| crystal | system | theory | remark | difference in log10 uptake rate between Si3N4 and SiO2 (350 °C, first minus second) |
|---|---|---|---|---|
| amorphous Si3N4 film surface (4.3 NH2/nm² and 4.3 NH/nm²) against amorphous SiO2 film surface (4.1 OH/nm²) | initial uptake of bis(cyclopentadienyl)dihydridomolybdenum with no inhibitor, precursor at 10 Pa | transition-state theory on r2SCAN+rVV10 (no better than guessing on published processes) | this method missed its lab check on sticking probabilities; first steps on ideal surfaces, not a film's selectivity; one patch of a glass that a learned potential made; the slab has a lower form; this approach missed its lab check on selectivity; uptake on SiO2 may be too high | -10.1 |